DFT results

## Ni [Fm-3m], solute Cd on the (111) surface, unreconstructed, with the A step (close-packed, with a square microfacet), on the vicinal (557) surface with terraces 12.0 Å wide, one Cd per 7.3 Å of step, with Cd attached to the step as an adatom
r2SCAN+rVV10 on rescaled PBEsol geometries results
magnetic moment of Cd: 0.0 μB